When F atom transfer from adsorbed SiFI to the Si-terminated Mo3Si(110) surface, leaving SiI* is calculated with RPBE//rev-vdW-DF2 (remark: not checked against measurements), the reaction energy (each species adsorbed separately) is 0.01 eV. When Ti(CH3)Cl3(a) + H(a) → Ti(CH3)Cl2(a) + HCl(a) on C54 TiSi2(111) (Si-terminated) is calculated with rev-vdW-DF2 (remark: this method puts whole depositions too far uphill; a pose that displaces a surface atom is lower), the reaction energy (each species adsorbed separately) is 1.29 eV. When the reaction CH2CHCH2* → CH2CHCH* + H* on Ir(211) is calculated with rev-vdW-DF2 (remark: not checked against measurements), the reaction energy (each species adsorbed separately) is -0.09 eV. We ran r2SCAN+rVV10 on the reaction C5H13O2Si* → C3H7* + C2H6O2Si* at a full inhibitor layer of trimethoxy(propyl)silane (bound by Si(nPr)(OMe)3 → SiC5H13O2* + CH3O*; 1.7 per nm²) on clean (100) surface of TiN (1.78 nm² periodic slab model) (remark: this method missed its lab check on layers' densities and losses; the products may lie far above their lowest places) and found that its reaction energy (to the adsorbed products) is 1.60 eV.